DFT results

1. clean p(2×2)-reconstructed Si(100) surface with buckled dimers, etch step COF2(g) → COF (on 2 Si) + F (on 1 Si) (COF2 breaking its C-F bond), 1.18 nm² cell: rev-vdW-DF2//r2SCAN+rVV10 (remark: not checked against measurements) E$_{ads}$ before reaction (negative = bound) -1.44 eV, E(product) − E(separated reactants) -2.90 eV
2. Mo$_{3}$Al in Pm$\bar{3}$n, fluorine interstitial migration, at the highest saddle for diffusion in three dimensions, F next to 3 Mo and 2 Al: r²SCAN (remark: rough, from a coarse k-mesh) Ω$_{rel}$ 11.3 Å3
3. third transition state in the aqueous cleavage of the Si-O bond of SiF-O at a corner of the cube Si8O12, whose other corners bear H (a cluster model of SiO2) by water, 3 further explicit waters, in pure water, associative path; at this point: Si-O breaks and H transfer: B3LYP-D4/C-PCM r(Si–O_leaving) 1.930 Å, magnitude of the imaginary vibrational frequency 414 cm⁻¹
4. organosilicate glass (SiCOH) with CH3/Si = 2/3 (Si$_{27}$C$_{18}$O$_{45}$H$_{54}$ model), reaction Si-O + HF → Si-F + H-O of one molecule with one Si-O bond, at one 1.64 Å bond picked for a low product, with the attacked Si bonded to 3 O and 1 C, and the leaving O to 2 Si at an angle of 134° to the bond: r2SCAN+rVV10 (remark: barely checked against measurements; the glass is a bond-switching model; probably about 0.2 eV too low, to judge by coupled cluster on molecules) transition-state energy relative to the gas-phase molecule and pristine glass 0.76 eV, E$_{act}$ with respect to the molecule's most favorable state next to the bond 1.16 eV